Calculated properties

r²SCAN predicts that Ba2O(O2) (Pbcn) has a volume per atom of 18.9 Å3/atom.
r²SCAN predicts that Au3InSn (Pmmn) has a calculated E_gap of 0.00 eV.
r²SCAN predicts that Zn5SeS4 (I-4m2) has a bulk modulus K of 76 GPa.
r²SCAN predicts that the (100) surface of Bi2Re2O9 (Pbcn) has a r2SCAN molecular adsorption energy of H2 of -0.15 eV.
r²SCAN predicts that the (001) surface plane of tin tungstate (SnWO4) (Pnma) has a γ_surf of 0.13 J/m^2.
r²SCAN predicts that the (0001) surface of Ba3Ge2Te6 (R-3c) has a workfunction of 4.21 eV.
r²SCAN predicts that YNiPb3 (I4/mmm) has a crystallographic density Dx of 10.00 g/cm^3, a cohesive energy of 3.67 eV atom⁻¹ and a Fermi-level density of states of 0.334 per eV per atom.
r²SCAN predicts that the (001) surface plane of Mn3NiGe3 (Pnma) has a workfunction of 4.55 eV.